A free-standing (110) slab, 1.81 nm thick, of tetragonal MoSi₂ (space group I4/mmm, No. 139) (8 atomic layers thick, top surface covered by an ordered nitrogen overlayer at 5.6 atoms nm⁻²) was studied in PBEsol on rescaled r²SCAN geometries (remark: this method missed its lab check on elements' work functions), where its work function (mean of the top and bottom faces) equals 4.60 eV.